Calculated properties

H-passivated Si(110), reaction SnCl2(g) + H* → SnHCl2* (insertion in a surface bond) at a surface Si atom, slab area 1.25 nm² per cell by HSE06-D3(BJ)//r²SCAN+rVV10 with a ωB97M-V cluster correction (remark: not checked against measurements) => reactant adsorption energy (negative if bound) -0.65 eV, ΔE_rxn (separated reactants → product) -0.53 eV